Computed values

1. Zn-doped Ir Σ5 (210)[001] symmetric tilt grain boundary (fcc), one impurity atom per 0.83 nm²: DFT-PBEsol (remark: the same calculation in r2SCAN missed its lab check) segregation energy from a substitutional site in bulk Ir (negative if bound) (most stable site) -0.44 eV